Relaxed structures from a DFT study of these cases:
- B on Si's site with added H near the interface of pseudomorphic Si0.75Ge0.25 on Si(001)
- B on Si's site near the interface of pseudomorphic Si0.75Ge0.25 on Si(001)

They can include metastable forms and reference structures, such as a clean host or a free molecule. Learned potentials proposed many of the starting structures, and made any amorphous part.

A periodic cell (BGe30HSi209, charge -2), relaxed in r2SCAN:
241
Lattice="12.174 0 0 0 12.174 0 0 0 32.9198" pbc="T T T"
Si 7.915 0.6 0.695
Si 11.564 1.855 0.701
Si 3.038 3.032 0.717
Si 6.681 4.287 0.697
Ge 10.344 5.476 0.722
Si 1.83 6.685 0.715
Si 5.47 7.926 0.713
Ge 9.122 9.136 0.72
Ge 0.629 10.31 0.698
Si 4.27 11.565 0.722
Ge 0.014 0.027 2.099
Si 3.661 1.216 2.09
Ge 7.312 2.444 2.094
Si 10.97 3.634 2.117
Si 2.409 4.852 2.071
Si 6.107 6.109 2.066
Si 9.752 7.31 2.13
Si 1.231 8.481 2.118
Si 4.859 9.739 2.098
Si 8.475 10.979 2.098
Si 1.866 0.61 3.481
Si 5.471 1.797 3.475
Si 9.164 3.03 3.493
Si 0.606 4.278 3.474
Ge 4.25 5.496 3.452
Si 7.913 6.71 3.452
Si 11.582 7.896 3.49
Si 3.041 9.136 3.479
Si 6.675 10.351 3.475
Ge 10.308 11.569 3.512
Si 7.3 8.516 4.812
Si 10.975 9.711 4.847
Si 2.467 10.974 4.843
Si 6.092 0.002 4.855
Si 9.721 1.243 4.913
Ge 1.214 2.437 4.883
Ge 4.872 3.627 4.894
Ge 8.535 4.879 4.872
Si 0.008 6.08 4.875
Si 3.615 7.319 4.857
Si 7.888 0.636 6.247
Si 1.827 6.688 6.247
Ge 5.482 7.882 6.226
Ge 9.141 9.081 6.228
Ge 0.62 10.369 6.246
Si 4.266 11.612 6.219
Si 11.54 1.83 6.287
Si 3.033 3.051 6.303
Si 6.71 4.252 6.284
Si 10.386 5.467 6.274
Si 3.664 1.224 7.637
Si 7.305 2.438 7.645
Si 2.434 4.881 7.646
Si 6.085 6.052 7.649
Si 9.73 7.25 7.648
Si 1.216 8.504 7.612
Ge 4.883 9.782 7.624
Ge 8.535 10.971 7.646
Si 0.001 0.035 7.665
Si 10.963 3.652 7.662
Si 1.843 0.631 9.01
Si 5.478 1.853 9.007
Si 9.13 3.032 9.021
Si 0.619 4.268 9.027
Si 4.265 5.445 9.015
Si 7.909 6.652 9.001
Ge 11.569 7.909 9.036
Ge 3.012 9.148 9.037
Si 6.706 10.338 9.037
Si 10.373 11.589 9.047
Ge 6.118 0.019 10.399
Si 9.713 1.216 10.406
Si 1.269 2.454 10.379
Si 4.877 3.648 10.411
Si 8.486 4.844 10.375
Si 0.042 6.068 10.431
Ge 3.67 7.271 10.438
Ge 7.294 8.482 10.425
Si 10.958 9.771 10.421
Si 2.394 11.001 10.412
Ge 11.599 1.794 11.749
Si 7.915 0.656 11.833
Si 3.051 3.058 11.795
Si 6.7 4.258 11.784
Ge 10.32 5.507 11.765
Si 1.842 6.65 11.841
Si 9.14 9.174 11.783
Si 0.614 10.338 11.788
Ge 4.234 11.604 11.816
Si 5.495 7.806 11.868
Si 9.718 7.371 13.147
Si 1.256 8.517 13.142
Si 3.656 1.281 13.216
Si 7.276 2.479 13.204
Ge 10.984 3.647 13.189
Si 2.515 4.859 13.229
Ge 4.889 9.702 13.191
Si 8.524 10.982 13.16
Si 0.018 12.134 13.176
Si 6.104 5.982 13.281
Si 1.839 0.577 14.525
Si 9.126 3.033 14.519
Si 0.666 4.25 14.534
Si 7.917 6.806 14.517
Ge 11.576 7.926 14.525
Si 10.357 11.547 14.523
H 6.995 4.457 14.576
Si 3.042 9.073 14.566
Si 6.713 10.418 14.561
Ge 5.407 2.057 14.7
Si 4.339 5.27 14.717
Si 8.23 4.818 15.716
Si 6.062 0.064 15.905
Ge 9.752 1.215 15.918
Ge 1.286 2.428 15.94
Si 3.663 7.225 15.897
Si 7.305 8.587 15.912
Si 10.95 9.759 15.921
Si 2.448 10.93 15.899
B 4.816 3.686 15.966
Ge 12.137 6.033 15.953
Si 6.441 4.201 17.131
Si 3.247 3.117 17.156
Si 10.171 5.416 17.21
Si 7.878 0.613 17.294
Si 11.587 1.844 17.313
Si 1.842 6.689 17.293
Si 5.472 7.911 17.256
Si 9.131 9.137 17.286
Si 0.612 10.36 17.269
Si 4.263 11.569 17.269
Si 0.005 0.006 18.645
Si 3.664 1.264 18.585
Si 7.253 2.486 18.581
Si 10.928 3.682 18.622
Si 2.463 4.837 18.603
Si 6.071 6.046 18.581
Si 9.733 7.273 18.604
Si 1.214 8.524 18.629
Si 4.864 9.736 18.622
Si 8.516 10.963 18.641
Si 1.847 0.635 19.969
Si 5.48 1.822 19.98
Si 9.097 3.051 19.958
Si 0.612 4.257 19.958
Si 4.257 5.491 19.981
Si 7.893 6.679 19.954
Si 11.549 7.91 19.973
Si 3.04 9.138 19.99
Si 6.687 10.342 19.992
Si 10.344 11.57 19.997
Si 6.082 0.001 21.349
Si 9.72 1.232 21.336
Si 1.212 2.445 21.341
Si 4.866 3.656 21.337
Si 8.512 4.871 21.336
Si 0.005 6.084 21.33
Si 7.295 8.503 21.334
Si 10.952 9.735 21.346
Si 2.439 10.976 21.339
Si 3.645 7.308 21.351
Si 7.909 0.606 22.709
Si 11.555 1.834 22.698
Si 3.04 3.05 22.704
Si 6.691 4.261 22.705
Si 10.347 5.477 22.693
Si 1.818 6.701 22.707
Si 5.473 7.913 22.71
Si 9.121 9.123 22.701
Si 0.607 10.358 22.7
Si 4.259 11.569 22.714
Si 12.166 0.008 24.064
Si 3.647 1.224 24.071
Si 7.3 2.435 24.07
Si 10.953 3.657 24.067
Si 2.43 4.874 24.069
Si 6.083 6.086 24.071
Si 9.739 7.3 24.064
Si 1.213 8.53 24.067
Si 4.867 9.74 24.073
Si 8.518 10.952 24.069
Si 1.819 0.616 25.43
Si 5.475 1.827 25.434
Si 9.127 3.044 25.432
Si 0.604 4.265 25.433
Si 4.256 5.479 25.433
Si 7.913 6.693 25.431
Si 11.561 7.917 25.431
Si 3.039 9.133 25.433
Si 6.693 10.348 25.435
Si 10.344 11.566 25.432
Si 6.083 0.001 26.798
Si 9.736 1.219 26.799
Si 1.214 2.441 26.799
Si 4.866 3.653 26.797
Si 8.518 4.867 26.798
Si 12.171 6.091 26.798
Si 3.649 7.307 26.795
Si 7.305 8.52 26.795
Si 10.954 9.742 26.798
Si 2.431 10.962 26.794
Si 7.908 0.61 28.162
Si 11.564 1.83 28.164
Si 3.043 3.047 28.162
Si 6.69 4.259 28.163
Si 10.344 5.476 28.161
Si 1.825 6.699 28.16
Si 5.477 7.911 28.155
Si 9.128 9.133 28.162
Si 0.609 10.35 28.159
Si 4.256 11.568 28.162
Si 0.003 0.002 29.524
Si 3.651 1.222 29.529
Si 7.298 2.433 29.529
Si 10.955 3.655 29.533
Si 2.435 4.874 29.524
Si 6.078 6.085 29.524
Si 9.733 7.302 29.521
Si 1.22 8.526 29.524
Si 4.871 9.737 29.517
Si 8.52 10.961 29.528
Si 1.827 0.61 30.893
Si 5.473 1.828 30.901
Si 9.124 3.041 30.892
Si 0.615 4.265 30.891
Si 4.256 5.481 30.898
Si 7.902 6.697 30.883
Si 11.563 7.909 30.878
Si 3.053 9.127 30.888
Si 6.69 10.35 30.887
Si 10.351 11.574 30.886
Si 8.495 4.868 32.242
Si 0.018 6.098 32.249
Si 7.276 8.517 32.245
Si 10.954 9.736 32.224
Si 2.473 10.961 32.244
Si 9.743 1.219 32.263
Si 1.22 2.438 32.258
Si 4.857 3.654 32.267
Si 3.65 7.306 32.269
Si 6.087 12.172 32.262

A periodic cell (BGe30HSi209, charge -1, net moment 1 μB), relaxed in r2SCAN:
241
Lattice="12.174 0 0 0 12.174 0 0 0 32.9198" pbc="T T T"
Si 7.912 0.6 0.693
Si 11.56 1.855 0.699
Si 3.034 3.033 0.716
Si 6.677 4.288 0.695
Ge 10.34 5.476 0.721
Si 1.826 6.686 0.713
Si 5.466 7.927 0.711
Ge 9.118 9.136 0.719
Ge 0.625 10.31 0.696
Si 4.266 11.566 0.72
Ge 0.01 0.027 2.096
Si 3.657 1.216 2.088
Ge 7.308 2.445 2.091
Si 10.966 3.634 2.115
Si 2.405 4.853 2.069
Si 6.103 6.11 2.063
Si 9.748 7.311 2.128
Si 1.227 8.482 2.116
Si 4.855 9.74 2.096
Si 8.471 10.98 2.096
Ge 4.247 5.498 3.449
Si 7.909 6.712 3.449
Si 1.861 0.612 3.478
Si 5.468 1.798 3.471
Si 9.16 3.03 3.489
Si 0.601 4.279 3.47
Si 11.578 7.897 3.487
Si 3.037 9.138 3.477
Si 6.67 10.353 3.473
Ge 10.305 11.569 3.509
Si 7.295 8.517 4.807
Si 10.972 9.711 4.844
Si 2.462 10.976 4.84
Si 6.086 0.003 4.852
Si 9.717 1.244 4.909
Ge 1.209 2.438 4.88
Ge 4.869 3.627 4.887
Ge 8.531 4.88 4.867
Si 0.004 6.081 4.871
Si 3.612 7.322 4.853
Si 7.884 0.637 6.242
Si 1.824 6.688 6.242
Ge 5.478 7.886 6.222
Ge 9.136 9.081 6.223
Ge 0.616 10.37 6.243
Si 4.26 11.615 6.216
Si 11.534 1.83 6.283
Si 3.03 3.051 6.296
Si 6.705 4.253 6.276
Si 10.381 5.467 6.267
Si 3.656 1.226 7.634
Si 7.3 2.439 7.637
Si 2.432 4.88 7.638
Si 6.08 6.053 7.641
Si 9.727 7.25 7.641
Si 1.214 8.505 7.607
Ge 4.88 9.786 7.62
Ge 8.532 10.972 7.638
Si 12.17 0.035 7.661
Si 10.958 3.653 7.655
Si 1.834 0.632 9.007
Si 5.473 1.856 9.001
Si 9.123 3.033 9.013
Si 0.617 4.266 9.015
Si 4.263 5.444 9.008
Si 7.904 6.65 8.992
Ge 11.565 7.912 9.027
Ge 3.01 9.15 9.032
Si 6.704 10.347 9.03
Si 10.368 11.586 9.043
Ge 6.112 0.026 10.397
Si 9.713 1.219 10.399
Si 1.256 2.455 10.376
Si 4.864 3.645 10.407
Si 8.483 4.845 10.371
Si 0.046 6.071 10.412
Ge 3.663 7.267 10.431
Ge 7.303 8.489 10.409
Si 10.958 9.77 10.419
Si 2.388 11.001 10.406
Ge 10.326 5.511 11.738
Si 7.923 0.648 11.826
Ge 11.587 1.798 11.754
Si 3.04 3.054 11.787
Si 6.688 4.261 11.776
Si 1.834 6.652 11.834
Si 5.492 7.843 11.842
Si 9.139 9.175 11.779
Si 0.611 10.342 11.784
Ge 4.228 11.602 11.808
Si 9.711 7.354 13.125
Si 1.251 8.52 13.136
Si 3.642 1.274 13.206
Si 7.257 2.462 13.181
Ge 10.955 3.664 13.183
Si 2.5 4.854 13.213
Si 6.061 6.019 13.223
Ge 4.881 9.709 13.195
Si 8.52 10.977 13.163
Si 0.012 12.137 13.173
Si 1.833 0.573 14.523
Si 9.081 3.065 14.525
Si 0.653 4.244 14.524
Si 7.917 6.718 14.503
Ge 11.558 7.944 14.51
Si 10.349 11.562 14.521
Si 3.037 9.067 14.566
Si 6.718 10.389 14.563
Ge 5.401 2.025 14.685
Si 4.329 5.27 14.696
Si 6.067 0.043 15.907
Ge 9.727 1.231 15.914
Ge 1.294 2.432 15.933
B 4.836 3.675 15.924
Si 8.475 4.881 15.886
Ge 0 6.059 15.924
Si 3.672 7.222 15.896
Si 7.299 8.53 15.9
Si 10.944 9.771 15.92
Si 2.445 10.928 15.898
H 6.716 5.618 16.128
Si 3.267 3.119 17.142
Si 6.434 4.263 17.098
Si 7.873 0.608 17.296
Si 11.586 1.842 17.297
Si 10.291 5.456 17.29
Si 1.857 6.694 17.3
Si 5.469 7.905 17.266
Si 9.12 9.135 17.268
Si 0.61 10.359 17.267
Si 4.26 11.568 17.267
Si 0.001 0.006 18.639
Si 3.668 1.267 18.579
Si 7.261 2.48 18.581
Si 10.941 3.651 18.649
Si 2.474 4.833 18.598
Si 6.048 6.06 18.62
Si 9.721 7.305 18.633
Si 1.215 8.528 18.63
Si 4.862 9.739 18.622
Si 8.508 10.956 18.638
Si 1.846 0.638 19.962
Si 5.475 1.829 19.98
Si 9.09 3.048 19.97
Si 0.627 4.259 19.965
Si 4.244 5.484 20.009
Si 7.886 6.678 19.976
Si 11.559 7.911 19.985
Si 3.039 9.14 19.993
Si 6.682 10.344 19.994
Si 10.341 11.566 19.99
Si 6.08 0.005 21.348
Si 9.716 1.224 21.337
Si 1.212 2.439 21.344
Si 8.511 4.868 21.348
Si 0.008 6.082 21.337
Si 7.289 8.51 21.344
Si 10.949 9.738 21.35
Si 2.436 10.979 21.337
Si 4.862 3.65 21.352
Si 3.639 7.313 21.36
Si 7.904 0.606 22.712
Si 11.551 1.831 22.698
Si 3.036 3.045 22.712
Si 6.688 4.259 22.714
Si 10.348 5.475 22.699
Si 1.816 6.702 22.717
Si 5.469 7.914 22.717
Si 9.119 9.124 22.706
Si 0.606 10.359 22.701
Si 4.256 11.571 22.712
Si 12.162 0.006 24.067
Si 3.643 1.22 24.076
Si 7.298 2.433 24.075
Si 10.951 3.653 24.07
Si 2.428 4.872 24.075
Si 6.08 6.086 24.076
Si 9.737 7.3 24.067
Si 1.209 8.532 24.072
Si 4.862 9.743 24.075
Si 8.514 10.953 24.073
Si 1.815 0.613 25.434
Si 5.471 1.826 25.437
Si 9.125 3.043 25.435
Si 0.602 4.263 25.436
Si 4.254 5.479 25.438
Si 7.911 6.693 25.434
Si 11.558 7.918 25.434
Si 3.036 9.134 25.436
Si 6.688 10.348 25.438
Si 10.34 11.566 25.435
Si 6.079 0.001 26.801
Si 9.734 1.219 26.802
Si 1.211 2.439 26.801
Si 4.864 3.652 26.8
Si 8.515 4.867 26.8
Si 12.167 6.091 26.799
Si 3.645 7.307 26.797
Si 7.302 8.521 26.797
Si 10.95 9.742 26.8
Si 2.427 10.961 26.798
Si 7.904 0.61 28.163
Si 11.561 1.83 28.166
Si 3.039 3.046 28.163
Si 6.688 4.259 28.164
Si 10.34 5.477 28.162
Si 1.821 6.699 28.161
Si 5.474 7.911 28.156
Si 9.124 9.134 28.164
Si 0.604 10.35 28.161
Si 4.252 11.568 28.164
Si 0 0.002 29.525
Si 3.647 1.222 29.53
Si 7.295 2.433 29.53
Si 10.951 3.655 29.534
Si 2.431 4.874 29.525
Si 6.074 6.085 29.524
Si 9.729 7.303 29.522
Si 1.216 8.525 29.526
Si 4.867 9.736 29.518
Si 8.516 10.961 29.529
Si 1.823 0.61 30.894
Si 5.47 1.828 30.901
Si 9.12 3.041 30.892
Si 0.611 4.266 30.891
Si 4.252 5.481 30.897
Si 7.898 6.698 30.883
Si 11.559 7.909 30.878
Si 3.049 9.126 30.887
Si 6.686 10.351 30.887
Si 10.347 11.574 30.886
Si 8.492 4.868 32.241
Si 0.014 6.098 32.249
Si 7.272 8.517 32.245
Si 10.95 9.737 32.224
Si 2.469 10.961 32.243
Si 9.739 1.22 32.262
Si 1.216 2.439 32.258
Si 4.853 3.655 32.266
Si 3.646 7.306 32.268
Si 6.083 12.172 32.261

A periodic cell (BGe30HSi209), relaxed in r2SCAN:
241
Lattice="12.174 0 0 0 12.174 0 0 0 32.9198" pbc="T T T"
Si 7.908 0.604 0.691
Si 11.557 1.859 0.697
Si 3.031 3.038 0.714
Si 6.673 4.292 0.693
Ge 10.336 5.48 0.719
Si 1.822 6.69 0.711
Si 5.462 7.931 0.709
Ge 9.114 9.14 0.717
Ge 0.621 10.314 0.694
Si 4.262 11.57 0.718
Ge 0.008 0.031 2.093
Si 3.654 1.221 2.085
Ge 7.305 2.449 2.087
Si 10.963 3.639 2.112
Si 2.402 4.857 2.066
Si 6.101 6.115 2.06
Si 9.745 7.315 2.124
Si 1.225 8.486 2.112
Si 4.852 9.744 2.093
Si 8.469 10.984 2.093
Ge 4.245 5.503 3.444
Si 7.906 6.716 3.444
Si 1.859 0.616 3.474
Si 5.465 1.803 3.466
Si 9.157 3.034 3.484
Si 0.599 4.284 3.466
Si 11.576 7.901 3.483
Si 3.034 9.143 3.472
Si 6.668 10.357 3.468
Ge 10.303 11.573 3.504
Si 6.086 0.008 4.845
Si 3.611 7.327 4.848
Si 7.294 8.522 4.802
Si 10.971 9.716 4.839
Si 2.461 10.981 4.834
Si 9.716 1.248 4.903
Ge 1.208 2.443 4.874
Ge 4.868 3.633 4.881
Ge 8.53 4.885 4.861
Si 0.003 6.087 4.867
Si 7.883 0.641 6.235
Si 1.823 6.694 6.235
Ge 5.477 7.891 6.215
Ge 9.135 9.085 6.216
Ge 0.615 10.376 6.236
Si 4.261 11.619 6.208
Si 11.534 1.835 6.276
Si 3.03 3.056 6.288
Si 6.705 4.258 6.269
Si 10.38 5.472 6.261
Si 3.659 1.232 7.624
Si 7.301 2.445 7.628
Si 10.957 3.658 7.648
Si 2.432 4.886 7.629
Si 6.079 6.059 7.633
Si 9.727 7.255 7.633
Si 1.216 8.512 7.599
Ge 4.88 9.792 7.612
Ge 8.531 10.976 7.631
Si 12.169 0.041 7.653
Si 1.838 0.636 8.994
Si 5.476 1.861 8.991
Si 9.123 3.038 9.005
Si 0.618 4.273 9.006
Si 4.263 5.45 8.999
Si 7.903 6.657 8.984
Ge 11.566 7.919 9.017
Ge 3.011 9.159 9.024
Si 6.703 10.352 9.024
Si 10.366 11.594 9.033
Ge 6.113 0.034 10.389
Si 9.711 1.226 10.391
Si 1.266 2.46 10.359
Si 4.866 3.65 10.395
Si 8.484 4.851 10.36
Si 0.05 6.079 10.402
Ge 3.662 7.273 10.421
Ge 7.301 8.493 10.403
Si 10.961 9.779 10.404
Si 2.39 11.01 10.397
Ge 11.602 1.791 11.728
Ge 10.327 5.518 11.724
Si 7.92 0.656 11.823
Si 3.046 3.057 11.776
Si 6.689 4.267 11.765
Si 1.837 6.659 11.827
Si 5.487 7.85 11.836
Si 9.14 9.193 11.761
Si 0.611 10.35 11.772
Ge 4.231 11.611 11.799
Ge 10.991 3.663 13.143
Si 9.722 7.374 13.103
Si 1.251 8.529 13.122
Si 3.643 1.282 13.199
Si 7.251 2.476 13.177
Si 2.508 4.857 13.2
Si 6.05 6.018 13.215
Ge 4.876 9.717 13.185
Si 8.519 10.986 13.158
Si 0.013 12.141 13.165
Si 1.835 0.573 14.514
Si 9.123 3.04 14.474
Si 0.667 4.248 14.512
Si 7.903 6.781 14.459
Ge 11.562 7.959 14.502
Si 10.349 11.568 14.515
Si 3.031 9.08 14.555
Si 6.711 10.397 14.552
Ge 5.398 2.027 14.686
Si 4.32 5.284 14.696
Si 8.779 4.995 15.687
Si 6.055 0.042 15.904
Ge 9.728 1.234 15.918
Ge 1.275 2.426 15.919
B 4.8 3.677 15.923
Ge 0.059 6.084 15.904
Si 3.673 7.241 15.886
Si 7.301 8.553 15.906
Si 10.946 9.781 15.917
Si 2.439 10.932 15.895
H 7.528 4.636 16.57
Si 3.223 3.112 17.157
Si 7.862 0.601 17.286
Si 11.584 1.839 17.301
Si 6.188 4.117 17.315
Si 10.386 5.495 17.303
Si 1.882 6.711 17.308
Si 5.464 7.919 17.252
Si 9.125 9.146 17.267
Si 0.608 10.364 17.267
Si 4.251 11.565 17.267
Si 12.167 0.003 18.643
Si 3.65 1.257 18.586
Si 7.23 2.43 18.625
Si 10.938 3.646 18.648
Si 2.454 4.838 18.606
Si 6.015 6.081 18.629
Si 9.72 7.319 18.632
Si 1.21 8.536 18.634
Si 4.855 9.739 18.627
Si 8.503 10.96 18.642
Si 1.83 0.637 19.971
Si 5.439 1.805 20.015
Si 9.079 3.061 19.972
Si 0.612 4.261 19.978
Si 4.215 5.489 20.024
Si 7.883 6.669 19.968
Si 11.554 7.918 19.992
Si 3.031 9.143 19.998
Si 6.676 10.342 19.996
Si 10.333 11.569 19.994
Si 9.706 1.228 21.337
Si 12.17 6.088 21.345
Si 7.282 8.505 21.34
Si 2.428 10.981 21.344
Si 1.203 2.441 21.351
Si 4.851 3.653 21.363
Si 8.501 4.872 21.357
Si 3.624 7.321 21.374
Si 10.941 9.743 21.355
Si 6.07 12.162 21.37
Si 7.898 0.609 22.718
Si 11.54 1.835 22.701
Si 3.024 3.05 22.722
Si 6.678 4.261 22.722
Si 10.339 5.479 22.706
Si 1.803 6.705 22.727
Si 5.463 7.914 22.72
Si 9.111 9.122 22.707
Si 0.598 10.362 22.706
Si 4.242 11.567 22.727
Si 12.152 0.01 24.069
Si 3.635 1.224 24.083
Si 7.29 2.434 24.081
Si 10.941 3.656 24.075
Si 2.417 4.876 24.083
Si 6.072 6.088 24.082
Si 9.728 7.303 24.073
Si 1.199 8.537 24.079
Si 4.856 9.741 24.083
Si 8.507 10.953 24.074
Si 1.805 0.617 25.437
Si 5.463 1.829 25.442
Si 9.117 3.045 25.44
Si 0.592 4.266 25.442
Si 4.246 5.482 25.443
Si 7.903 6.696 25.439
Si 11.548 7.921 25.44
Si 3.028 9.135 25.441
Si 6.682 10.351 25.441
Si 10.333 11.567 25.437
Si 6.073 0.003 26.804
Si 9.726 1.22 26.803
Si 1.203 2.442 26.805
Si 4.857 3.655 26.803
Si 8.508 4.87 26.804
Si 12.159 6.094 26.803
Si 3.638 7.309 26.802
Si 7.295 8.524 26.8
Si 10.943 9.745 26.804
Si 2.42 10.965 26.799
Si 7.898 0.613 28.165
Si 11.553 1.832 28.168
Si 3.032 3.049 28.166
Si 6.681 4.262 28.167
Si 10.333 5.479 28.165
Si 1.814 6.702 28.164
Si 5.468 7.915 28.159
Si 9.118 9.137 28.167
Si 0.598 10.353 28.163
Si 4.245 11.571 28.165
Si 12.168 0.005 29.526
Si 3.642 1.225 29.531
Si 7.289 2.436 29.531
Si 10.945 3.658 29.535
Si 2.426 4.877 29.526
Si 6.069 6.089 29.526
Si 9.723 7.306 29.524
Si 1.21 8.529 29.527
Si 4.862 9.74 29.519
Si 8.51 10.965 29.53
Si 1.818 0.614 30.894
Si 5.465 1.832 30.901
Si 9.115 3.045 30.892
Si 0.605 4.268 30.891
Si 4.247 5.485 30.897
Si 7.893 6.701 30.884
Si 11.554 7.912 30.878
Si 3.044 9.13 30.887
Si 6.681 10.355 30.887
Si 10.342 11.577 30.886
Si 8.488 4.872 32.24
Si 0.01 6.102 32.248
Si 7.268 8.521 32.244
Si 10.945 9.74 32.223
Si 2.465 10.965 32.242
Si 6.079 0.002 32.26
Si 9.735 1.224 32.261
Si 1.212 2.442 32.257
Si 4.849 3.659 32.265
Si 3.642 7.31 32.267
